1. an O vacancy with added NH near the interface of monoclinic HfO2(001) on amorphous SiO2, 0.2 Å into the monoclinic HfO2 from interface 1: r2SCAN meta-GGA (remark: one site in one model; the defect moves or rebonds away from this site; not checked against measurements) passivation reaction energy (negative if exothermic) exchanging atoms with N2 molecules and H2 molecules (Fermi level at mid-gap of monoclinic HfO2) -1.17 eV, passivation reaction energy (negative if exothermic) from NH3, releasing H2 (Fermi level at mid-gap of monoclinic HfO2) -0.18 eV
2. O vacancy with added NH near the interface of SiO2 on the polar faces of GaN, interface 1, GaN (0001) (Ga face)/amorphous SiO2, d = 0.7 Å into the SiO2: HISS (remark: one site in one model; not checked against measurements) ΔE of passivation with N2 and H2 molecular references at EF = E_midgap(GaN), negative = exothermic -2.66 eV, passivation reaction energy (negative if exothermic) from NH3, releasing H2 (Fermi level at mid-gap of GaN) -1.44 eV
3. Si dangling bond (backed by three Si) with added NH2 near the interface of SiO2 on Si0.75Ge0.25(001) strained to Si, 0.8 angstroms inside the Si0.75Ge0.25 from interface 2: HISS (remark: one site in one model; the site was built around H, so may be tight; a lower structure may be missing; its depth differs with its charge; not checked against measurements) ΔE of passivation with N2 and H2 molecular references at EF = E_midgap(Si0.75Ge0.25), negative = exothermic -2.16 eV, ΔE_pass for NH3 → 1/2 H2 passivation (exothermic < 0), EF at midgap of Si0.75Ge0.25 -0.94 eV
4. V_S–NH complex near the a-HfO2/monolayer MoS2 interface, 1.5 Å from interface 1 in monolayer MoS2: r²SCAN+rVV10 (remark: one site in one model; the passivant doesn't stay bonded at the defect; includes a wider rearrangement of the stack; not checked against measurements) passivation reaction energy (negative if exothermic) exchanging atoms with N2 molecules and H2 molecules (Fermi level at mid-gap of monolayer MoS2) -3.20 eV, passivation reaction energy (negative if exothermic) from NH3, releasing H2 (Fermi level at mid-gap of monolayer MoS2) -2.20 eV
5. Ga dangling bond (backed by three N) with added NH2 near the interface of Al2SiO5 on GaN(0001), 0.8 Å into the GaN from its (0001) gallium-face interface with Al2SiO5 (interface 1): HSE06 hybrid DFT (remark: one site in one model; the site was built around H, so may be tight; a lower structure may be missing; the passivant also bonds to other atoms; its depth differs with its charge; not checked against measurements) ΔE of passivation with N2 and H2 molecular references at EF = E_midgap(GaN), negative = exothermic 0.06 eV, ΔE_pass for NH3 → 1/2 H2 passivation (exothermic < 0), EF at midgap of GaN 1.17 eV